{"formula": "an N vacancy with added H near the interface of Si3N4 on the polar faces of GaN", "case": "1.4 Å into the GaN from interface 1, the Ga face, (0001), of GaN against Si3N4", "xc": "r²SCAN", "remark": "one site in one model; the passivant doesn't stay bonded at the defect; its depth differs with its charge; not checked against measurements", "E_bind(H) referenced to H interstitial 4.9 Å deep in GaN, E_F at valence-band maximum of GaN, positive for binding [eV]": 0.80, "binding energy of H (positive for bound) referenced to the H interstitial 4.9 Å deep in GaN, E_F at midgap of GaN [eV]": 0.80}